AlB2MoNi (C2/m, no. 12)
functional: vdW-DF
remark: doubtful: it includes the strain energy of another functional's geometry
mixing energy relative to Ni2AlB2 and Mo2AlB2 in the Cmmm structure: 104.6 meV per atom